Calculated properties

YAsTe [P4/nmm, tetragonal], at 3 GPa; r²SCAN; mean atomic volume 24.3 A^3/atom
GaZnSbS [Cm, monoclinic]; PET-OMat-S (machine-learned potential); mean atomic volume 25.4 A^3/atom